Within PBEsol, a (1 0 1)-oriented surface of tetragonal BaCo<sub>2</sub>N<sub>2</sub> (I4/mcm, tetragonal) (film thickness 5.0 Å) is found to have a work function of 3.36 eV.

Within r2SCAN, a (0001)-oriented film of Cu<sub>2</sub>Sn<sub>3</sub> (ca. 8 Å thick, outermost copper exchanged for silver) is found to have a work function of 3.83 eV.

Within BLYP, the (11-20) surface of ZrCrAlC (P-6m2) (4.6 Å film) is found to have a work function of 2.64 eV.

Within WC, a (11-20) film of Rh2CoAl (about 8 Å thick) is found to have a work function of 4.30 eV.

A (0 0 1)-oriented surface of orthorhombic TiNiAl<sub>2</sub> (Cmcm, orthorhombic) (film thickness 9.4 Å) was studied in r2SCAN, where its work function equals 4.05 eV.

Within r2SCAN, a (1 0 0)-oriented surface of tetragonal ZrInAl<sub>2</sub> (I-4m2, tetragonal) (film thickness 4.0 Å) is found to have a work function of 4.16 eV.

A (11-20)-oriented surface of rhombohedral Ca<sub>4</sub>La (R-3m, rhombohedral) (film thickness 7.6 Å) was studied in vdW-DF3-opt2, where its work function equals 2.94 eV.

A (1 0 0)-oriented surface of tetragonal BaAg<sub>2</sub>GaGe (P4/nmm, tetragonal) (film thickness 9.1 Å) was studied in PBEsol+D3(BJ), where its work function equals 3.58 eV.

The (100) surface of Au3AgSn2 (Cmcm) (12.0 Å film) was studied in HSE12s, where its work function equals 4.27 eV.

A (0 1 0)-oriented surface of monoclinic CsRbO<sub>2</sub>Cl (Cm, monoclinic) (film thickness 4.9 Å) was studied in mBEEF, where its work function equals 4.38 eV.

Within v2-sregTM, a (1 1 0)-oriented surface of tetragonal MoPt<sub>4</sub> (I4/mmm, tetragonal) (film thickness 3.9 Å) is found to have a work function of 5.34 eV.

Within r2SCAN, a (11-20)-oriented surface of trigonal RhCo<sub>3</sub>Ni<sub>2</sub> (P3m1, trigonal) (film thickness 5.1 Å) is found to have a work function of 4.44 eV.